formula & symmetry & case & functional & remark & result \\
\hline
diffusion of the Al self-interstitial along the (112)[1-10] symmetric tilt grain boundary in θ-CuAl2 & - & - & r2SCAN & not checked against measurements; the defect's lowest form includes an antisite, and might come apart; a path might leave an antisite behind; may depend on the cell's width & migration energy along [11-1] 0.99 eV; excess migration barrier over bulk for the easiest direction 0.10 eV; migration barrier in the easiest direction minus the bulk's, plus the segregation energy -0.98 eV \\
an NbOI2-type monolayer of NbOI2 & - & at +4% strain along the metal-oxygen chain axis with the other axis held, relaxed from a polar start & PBEsol & not checked against measurements & metal-oxygen chain-axis lattice constant 4.014 Å; lattice constant along the direction of the halogen bridges 7.466 Å; thickness d (outermost atomic plane to outermost atomic plane) 4.53 Å; dimerization, long minus short halogen-bridged metal–metal distance 1.229 Å; 2D polarization (in-plane) 197 pC/m; effective charge from the dipole moment per metal atom divided by its polar displacement 8.7 e \\
reactant adduct in the vapor-phase protolysis step TaBr5 + H2O2 → Ta(OOH)Br4 + HBr & - & S = 0 & PBE0-D3(BJ)//ωB97X-D3(BJ) & not checked against measurements & enthalpy minus the summed enthalpies of the isolated reactants, all at 298 K -62.2 kJ/mol \\
HfS2 & P-3m1 & 1T polytype, in shear on (0001) along [1-100], other stresses relaxed & rev-vdW-DF2 & the same calculation in r2SCAN+rVV10 missed its lab check; the indices depend on the axes' setting, which may be turned 180° about c from the usual one & ideal shear strength (ISS) taken as the first peak in true stress 0.48 GPa \\